Formula; Symmetry; System; Theory; Remark; Result
IrCoNiAl3; P4mm; Ge_Al defect (next to 6 Al, 4 Ir and 4 Ni), doped with 16.7% germanium; PW91; -; "density of states within about 0.4 eV of the Fermi level 0.412 states/eV per atom; spin polarisation near the Fermi level 2.40 %; net spin moment of the cell 1.013 μB; largest spin moment on one atom 0.494 μB"
In2GaTe3; P-3m1; Sn_In defect, doped with 25% tin; DFT-PBE; -; density of states within about 0.4 eV of the Fermi level 0.426 states/eV per atom
WV3O8; Pmm2; -; DFT-r2SCAN; -; "density of states within about 0.4 eV of the Fermi level 0.293 states/eV per atom; spin polarisation near the Fermi level 60.67 %; largest spin moment on one atom 1.538 μB"
TaNb2N3; P-6m2; with +1.5% equibiaxial strain applied parallel to (0001); DFT-PBEsol; -; density of states within about 0.4 eV of the Fermi level 0.146 states/eV per atom
NbMo2CN2; P3m1; V_Mo^{0} defect (next to 6 N), 24-site supercell; DFT-PBE; -; density of states within about 0.4 eV of the Fermi level 0.358 states/eV per atom
ThRu2Ge2; I4/mmm; Ru_Th^{0} defect, 25-site supercell; DFT-r2SCAN; -; density of states within about 0.4 eV of the Fermi level 0.468 states/eV per atom
GeSi4C4Sn; Cm; neutral C vacancy (site 2 of 4), 30-atom cell; PBE+D3(BJ); -; density of states within about 0.4 eV of the Fermi level 0.254 states/eV per atom
Ti2Mo2C3; R3m; neutral C vacancy (site 2 of 3), 28-atom cell; DFT (LDA); -; density of states within about 0.4 eV of the Fermi level 0.563 states/eV per atom
cubic perovskite SrTaO3; -; -; rev-vdW-DF2; doubtful; density of states within about 0.4 eV of the Fermi level 0.250 states/eV per atom
SnSiGe2; P3m1; As substituting for Ge (next to 1 Ge and 3 Sn), under +2% of biaxial strain in the (0001) plane, 5.56% As; DFT-PBE; -; density of states within about 0.4 eV of the Fermi level 0.142 states/eV per atom
Ti4InAlC2; P-6m2; -; DFT-PBEsol; -; density of states within about 0.4 eV of the Fermi level 0.375 states/eV per atom
Ru3Ga4; C2/m; with -0.5% equibiaxial strain applied parallel to (100); DFT-PBEsol; -; density of states within about 0.4 eV of the Fermi level 0.716 states/eV per atom
D03 Cu3Al; -; V_Al^{0} defect, 32-site supercell; DFT-PBEsol; -; density of states within about 0.4 eV of the Fermi level 0.279 states/eV per atom
Ba4BiAsSb2O12; I4/mmm; -; DFT-PBEsol; -; density of states within about 0.4 eV of the Fermi level 0.075 states/eV per atom
B20 rhodium germanide; -; Sb_Ge defect, site fraction 1/16; optB88-vdW; -; density of states within about 0.4 eV of the Fermi level 0.308 states/eV per atom
SrCaCu2O4; I4/mmm; V_Sr^{0} defect, 32-site supercell; DFT-PBE; -; density of states within about 0.4 eV of the Fermi level 0.370 states/eV per atom